[PBEsol on HSE06 geometries] cubic yttria (space group Ia-3, no. 206), Y-site Sb, charge +1, spin 1/2, on the Y site with 6 O at a mean 2.28 Å, about C3 symmetry, nucleus: Y with 6 O at 2.23 to 2.40 Å, 3.52 Å from the atom with the most spin, mean of 3 alike (remark: this charge is never the stable one; the isotropic part lacks core polarization): isotropic HFCC of ⁸⁹Y = -2.59 MHz, ⁸⁹Y dipolar hyperfine coupling constant T (A∥ = A_iso + 2T) = -0.17 MHz